Calculated properties

Compound & Functional & Remark & Standard deviation across sites next to voids of the minimum single-jump diffusion barrier of H2 (q = 0) [eV] \\
\hline
interstitially incorporated H2 molecule in amorphous-phase InGaZnO4 & HSE06 hybrid DFT & a learned potential made the glass; not checked against measurements & 0.33 \\